According to r2SCAN, hexagonal YScB4 (P6/mmm, No. 191) has a volume of 11.1 Å³/atom.